First-principles data

compound & functional & remark & segregation energy from the same defect in bulk NiSi (negative if bound) [eV] \\
\hline
diffusion of the pair of substitutional S and a vacancy on Si sites along the (111) twin boundary in MnP-type NiSi & RPBE & not checked against measurements & -1.03 \\